Simulation summary

- Ti2AlN in P63/mmc: optB86b-vdW V/N 13.0 Å3/atom